Simulation summary

formula	system	method	remark	most negative segregation energy among the sites, from the most stable site in bulk Cu (negative = attractive) [eV]
C at the Σ5 (210)[001] symmetric tilt grain boundary in fcc Cu	1.17 solute atoms per nm²	GGA-PBEsol	the same calculation in r2SCAN missed its lab check	-0.87